Simulation summary

formula & space group & theory & net moment [μB/atom] \\
\hline
HfCo2OsB2 & P6/mmm & r²SCAN & 0.0 \\
ilmenite-type lithium metaarsenate & R-3 & HSE & 0.0 \\